Calculated properties

1. MgO2 [Fm-3m]: MACE-MPA-0 (machine-learned potential) structural energy difference relative to the Pa3̄ form 560.4 meV/atom
2. HAlO₂ [#205], started as P213: WC (remark: doubtful: it includes the strain energy of another functional's geometry) structural energy difference relative to the Pa3̄ form 0.08 meV/atom